When cyclic C(C(C)(CH3))CHCC(CH2)CHCH adsorbed on Ru(0001) is calculated with RPBE//rev-vdW-DF2 (remark: the same calculation in rev-vdW-DF2 missed its lab check), the formation energy ΔE_f with respect to gaseous CH4 and H2 is 11.88 eV.
When SiH on Mo(110) with 10.7 preadsorbed F atoms per nm² (1.12 nm² cell) is calculated with RPBE//rev-vdW-DF2 (remark: the same calculation in rev-vdW-DF2 missed its lab check on clean surfaces; the layer rearranges into a higher form than its reference, and a lower one may exist; the layer has a lower arrangement that the search missed), the formation energy ΔE_f with respect to gaseous SiH4 and H2 is -0.85 eV and the ΔE_ads relative to the clean surface (positive = weaker adsorption) is 0.35 eV.
We ran r2SCAN+rVV10//rev-vdW-DF2 on CH3C(CH3)N adsorbed on Al-terminated θ-CuAl2(001) (remark: the same calculation in rev-vdW-DF2 missed its lab check) and found that its ΔE_form with CH4, NH3 and H2 gases as the energy reference is 1.79 eV.
We ran HSE06 (relaxed in HSE06) on the fluorine-on-oxygen substitutional defect in InGaZnO4 (amorphous, low density, 4.75 g/cm³) (at an O site originally bonded to Ga at 1.82 Å, In at 2.06 Å, In at 2.11 Å, Fermi level at the conduction band minimum, against ½F2 and ½O2) (remark: a learned potential made the glass; not checked against measurements; one site in one model) and found that its formation energy in charge state +1 is -0.52 eV.
When F interstitial in amorphous In-Ga-Zn-O (In:Ga:Zn = 2:1:3) (at a site where it rests at charge -1 as a fluoride ion, with F bonded to Zn at 1.99 Å, Zn at 2.00 Å, Zn at 2.34 Å, Zn at 2.36 Å, Fermi level at the conduction band minimum, against ½F2) is calculated with r2SCAN (remark: a learned potential made the glass; not checked against measurements; one site in one model; includes a lasting rearrangement of the glass), the formation energy in charge state -1 is -2.81 eV.
When CHCCCH2CHC_ads on iridium (111) is calculated with rev-vdW-DF2 (remark: this method missed its lab check), the formation energy ΔE_f with respect to gaseous CH4 and H2 is 5.64 eV.
We ran RPBE//rev-vdW-DF2 on SiHCl_ads on rhodium (111) (remark: the same calculation in rev-vdW-DF2 missed its lab check) and found that its ΔE_form with SiH4, HCl and H2 gases as the energy reference is -1.84 eV.
We ran HSE06 on N_O in amorphous In-Ga-Zn-O (In:Ga:Zn = 2:3:1) (at an O site originally bonded to Ga at 1.94 Å, Ga at 2.06 Å, In at 2.23 Å, In at 2.37 Å, Fermi level at the conduction band minimum, against ½N2 and ½O2) (remark: a learned potential made the glass; not checked against measurements, and a related check on crystals missed; a single hole may be bound too weakly; one site in one model) and found that its formation energy in charge state 0 is 4.79 eV.